Simulation summary

We ran r²SCAN on Si2GeSn (space group Cm) and found that its ΔEf is 0.12 eV per atom.